First-principles data

When K on Ti's site in cubic SrTiO3 in Pm-3m is calculated with r2SCAN with HSE06 band edges (remark: a further charge may be stable), the highest stable charge is -1 e and the lowest stable charge is -3 e.
When Ge_{Te} in Bi3SbTe6 in R-3m, #166 (an ordered alloy, on the 6c site with 3 Bi neighbours at a mean 3.07 Å) is calculated with HSE06 hybrid DFT (remark: a charge may not be stable; a further charge may be stable; this method missed its lab check), the highest stable charge is 4 e and the lowest stable charge is -2 e.
When Na_{Al} in aluminium nitride is calculated with DD-RSH-CAM (remark: a further charge may be stable), the highest stable charge is 1 e and the lowest stable charge is -2 e.
When Sr_{Al} in ordered Ga0.125Al0.875N in Cm, #8 (an ordered alloy, on the 2a site with 4 N neighbours at a mean 1.90 Å) is calculated with DD-RSH-CAM (remark: a lower state may be missing; a further charge may be stable; this method missed its lab check), the highest stable charge is 2 e and the lowest stable charge is -1 e.